Crystal; Space group; Method; Bulk elastic modulus [GPa]
Hf9In4N6; P-3m1; r2SCAN; 167
BeCa2N2; I4/mmm; r2SCAN; 93